Simulation summary

crystal & system & functional & r2SCAN+U rms vibrational amplitude of Cu per Cartesian direction at 298 K [Å] \\
\hline
3R-copper aluminum oxide & element: Cu & r2SCAN+U, harmonic & 0.089 \\